Simulation summary

| Compound | Space group | Case | Functional | Result |
|---|---|---|---|---|
| Sr4Ag3AuP2Sb2 | Imm2, No. 44 | - | r2SCAN | volume per atom 26.0 Å³/atom |
| ordered AlP0.5Sb0.5 | Pmc21, No. 26 | at 4 GPa | PET-MAD-S 1.6 (machine-learned potential) | isotropic average of the lattice thermal conductivity tensor at room temperature 28.52 W/m-K; mean κ_lat of the monoisotopic crystal at room temperature 28.95 W/m-K |